First-principles data

Within r²SCAN, 4H-SiC (P63mc) with a substitutional B concentration of 1.3×10²¹/cm³ (2.78% of Si lattice sites) (r2SCAN cell dimensions of the dopant-free crystal, periodic neutral dopants, h site 4-fold coordinated by C, local point group 3m, spin-orbit effects excluded) (remark: not checked against measurements; another form is close in energy, and other methods may prefer it) is found to have a VBM shift upon doping, with host-core alignment of 0.157 eV, a spectral weight retained by the valence band edge of 93 %, a B character of the VBM of 1.7 %, a change in CBM energy due to doping, with the host atom cores as reference of 0.111 eV, a spectral weight retained by the conduction band edge of 99 % and an atom-projected weight of B at the conduction band edge EC of 0.2 %. Al migration by the vacancy mechanism in RuTi (Pm-3m) (on Ti's site, paired with a vacancy of Ti) was studied in r²SCAN (remark: not checked against measurements), where its solute–vacancy binding energy (positive = attractive) equals -0.15 eV.